First-principles data

| compound | case | method | remark | local s spin magnetization inside the PAW sphere [electrons] | p-orbital spin population in the atom's PAW sphere [electrons] | d-projected spin population within the atomic PAW sphere [electrons] |
|---|---|---|---|---|---|---|
| amorphous InGaZnO4 (cooled at 270 K/ps) | In atom (neighbours O at 2.12, 2.14, 2.16, 2.19, 2.27 and 2.34 Å; nearest metal Zn at 2.89 Å; 4.63 Å from the defect) at an O vacancy holding one H (charge 0; as H on metal; the missing O was bonded to 1 In, 1 Ga and 1 Zn; nearest metals Zn at 1.7 Å, In at 2.1 Å, Ga at 2.5 Å, Zn at 3.2 Å and Zn at 3.5 Å) | LAK on r2SCAN geometries | a learned potential made the glass; this form is never the stable one in HSE06 | 0.002 | 0.000 | 0.000 |